Computed values

Formula; System; Theory; Remark; NQCC C_Q for ¹⁷O [MHz]
amorphous In-Zn-O with In:Zn = 1:2; O atom (bonded to 1 In and 3 Zn at 1.99 to 2.23 Å), pristine, quenched model 7; LAK on r2SCAN geometries; "such values missed their lab check; a learned potential made the glass"; 1.88